First-principles data

| compound | space group | functional | remark | ΔEf [eV per atom] |
|---|---|---|---|---|
| VTe4 | C2/c | r2SCAN+D3(BJ) | - | -0.1 |
| Mg2Co3Fe3C2 | P-4m2 | LAK | doubtful: it includes the strain energy of another functional's geometry | 0.2 |
| NaLaZr2O6 | P4/mmm | MACE-MPA-0 (machine-learned potential) | - | -3.3 |
| ordered W₀.₃₇₅Mo₀.₆₂₅ | Cmm2 | DFT (LDA) | doubtful: it includes the strain energy of another functional's geometry | 0.0 |